Calculated properties

SnZnCdSe4 (No. 82), (001)-plane biaxial strain: +1%; PBEsol+D3(BJ); volume: 25.4 Å³/atom
Al2B3N5 (R3m), at 5 GPa; LAK; volume: 7.6 Å³/atom